Calculated properties

1. the gas-phase reaction HfCl3Br → HfCl2Br + Cl: ωB97M-V//PBE0-D3(BJ) (remark: not checked against measurements) bond-breaking enthalpy at 298 K 502.7 kJ mol⁻¹, ΔG_r at 298 K and 1 bar 460 kJ mol⁻¹, ΔG_r at 500 K and 1 bar 431 kJ mol⁻¹, ΔG_r at 700 K and 1 bar 403 kJ mol⁻¹